La2AgZn3 (Fmmm) by r2SCAN meta-GGA → DOS at the Fermi level 0.76 per eV per atom
Rh₆ZnGa₅ (Cmmm, #65) by r2SCAN meta-GGA → imaginary part of the interband dielectric function at 0.5 eV 11, imaginary part of the interband dielectric function at 0.75 eV 13, imaginary part of the interband dielectric function at 1 eV 19, imaginary part of the interband dielectric function at 1.25 eV 21, imaginary part of the interband dielectric function at 1.5 eV 19, imaginary part of the interband dielectric function at 2 eV 15
CH4N5Cl (Cc) by r²SCAN+rVV10 → effective mass of holes normal to the (100) plane 9.8 m₀, hole eff. mass (b direction) 12 m₀, hole effective mass along c 16 m₀
TlH₅P₂O₈ (C2/c, #15) by HSE06 hybrid DFT → calculated bandgap 6.65 eV
Cs2KTlF6 (C2/m) by r²SCAN shifted to the HSE06 gap → n∞ 1.52, high-frequency relative permittivity 2.30, real part of the complex refractive index at 589 nm 1.53, zero-frequency electronic birefringence Δn(0) 0.001, birefringence Δn at 589 nm 0.001, Abbe number Vd 62
BaGa2 (Imma) by r2SCAN meta-GGA → Ba-site Vzz 8.41 ×10²¹ V/m², electric field gradient asymmetry η at the barium nucleus 0.48, magnitude of the Ba quadrupole coupling constant 48.0 MHz, Ba NQR frequency ν_NQR (highest line) 24.9 MHz, Ga-site Vzz 1.41 ×10²¹ V/m², electric field gradient asymmetry η at the gallium nucleus 0.69
BaSrTaN₃ (C2/c, #15) by HSE06 hybrid DFT → calculated minimum direct band gap 2.29 eV, calculated band gap including spin-orbit coupling 2.28 eV, calculated direct gap Eg,dir with spin-orbit coupling included 2.28 eV
Y₂AuSn (Amm2, #38) by r2SCAN meta-GGA → real permittivity ε′ at 633 nm 0.13, optical dielectric constant (imaginary part, 633 nm) 19
ordered Mg₀.₅Zn₀.₅Se (Pnma, #62) by r²SCAN+rVV10 → me*[010] 0.21 m₀, electron effective mass along the a axis 0.22 m₀, c-axis electron effective mass 0.24 m₀
SrCuAg (P6̄m2, #187) by r2SCAN meta-GGA → nearest-neighbour bond length d(Cu–Ag) 2.60 Å, nearest-neighbour bond length d(Sr–Cu) 3.33 Å
EuInGe2O7 (C2) by r2SCAN meta-GGA → avg. Bader vol. (Eu) 15.7 Å³, avg. Bader vol. (In) 12.2 Å³, avg. Bader vol. (Ge) 7.8 Å³, avg. Bader vol. (O) 15.3 Å³
Rh₃Sb (P6₃/mmc, #194) by r2SCAN meta-GGA → Rh 4d orbital occupancy per atom 8.3, barycentre of the filled part of the Rh 4d band referenced to the Fermi energy -2.77 eV, Sb 5s orbital occupancy per atom 1.5, barycentre of the filled part of the Sb 5s band referenced to the Fermi energy -10.74 eV, Sb 5p orbital occupancy per atom 3.1, barycentre of the filled part of the Sb 5p band referenced to the Fermi energy -5.21 eV
Cs₂NbSeBr₅ (I4mm, #107) by r²SCAN+rVV10 → Cs 5p orbital occupancy per atom 6.0, centroid of the occupied Cs 5p PDOS (E_VBM = 0) -6.93 eV, Nb 4d orbital occupancy per atom 3.7, Se 4p orbital occupancy per atom 4.4, centroid of the occupied Se 4p PDOS (E_VBM = 0) -1.21 eV, Br 4p orbital occupancy per atom 5.4
CaY₄S₇ (Cm, #8) by r2SCAN meta-GGA → C44 22.8 GPa, C55 29.7 GPa, C66 49.9 GPa, C15 -11.7 GPa, C25 -3.7 GPa, C35 -2.4 GPa
Ca2Au4InAl3 (P-4m2) by r2SCAN meta-GGA → nearest-neighbour bond length d(Au–Al) 2.49 Å, nearest-neighbour bond length d(Au–In) 2.72 Å, nearest-neighbour bond length d(Ca–Au) 3.33 Å
FeScF5 (P21/c) by r²SCAN+U → pressure coefficient of the band gap dE_g/dP -5.2 meV/GPa, calculated ∂Eg/∂(ln V) 0.18 eV, d ln μ/d ln V of the magnetic moment μ 0.01, hydrostatic bulk modulus 35.2 GPa
MgHg₂Cd₂Se₅ (I4̄m2, #119) by r²SCAN+rVV10 → avg. Bader vol. (Mg) 6.9 Å³, avg. Bader vol. (Hg) 27.2 Å³, avg. Bader vol. (Cd) 22.2 Å³, avg. Bader vol. (Se) 35.2 Å³
YRhO₃ (Pnma, #62) by r2SCAN meta-GGA → effective mass of electrons 2.90 m₀
Hf₂Ru₃Ga (P4/mmm, #123) by r2SCAN meta-GGA → Hf-site Vzz 2.69 ×10²¹ V/m², electric field gradient asymmetry η at the hafnium nucleus 0.00, magnitude of the Hf quadrupole coupling constant 219 MHz, Hf NQR frequency ν_NQR (highest line) 47.0 MHz, Ga-site Vzz -3.47 ×10²¹ V/m², electric field gradient asymmetry η at the gallium nucleus 0.00
KU3O9 (Cmmm) by r²SCAN+U → avg. Bader vol. (K) 21.2 Å³, avg. Bader vol. (U) 14.9 Å³, avg. Bader vol. (O) 17.2 Å³
Y2TiNi4Ge3 (P-4m2) by r2SCAN meta-GGA → ⟨q_Bader⟩(Y) 1.71 e, ⟨q_Bader⟩(Ti) 1.21 e, ⟨q_Bader⟩(Ni) -0.68 e, ⟨q_Bader⟩(Ge) -0.63 e
Hf₄Fe₂In₅ (P2/m, #10) by r2SCAN meta-GGA → C11 161 GPa, C12 63.5 GPa, C13 59.4 GPa, C22 166 GPa, C23 64.2 GPa, C33 193 GPa
Ba₂RhP (R3m, #160) by r²SCAN+rVV10 → C11 58.8 GPa, C12 35.3 GPa, C13 3.4 GPa, C33 29.5 GPa, C44 0.9 GPa, C14 0.5 GPa
Nb₂F₅ (Im3̄m, #229) by r2SCAN meta-GGA → Nb-site Vzz -13.6 ×10²¹ V/m², electric field gradient asymmetry η at the niobium nucleus 0.00, magnitude of the Nb quadrupole coupling constant 105 MHz, Nb NQR frequency ν_NQR (highest line) 17.5 MHz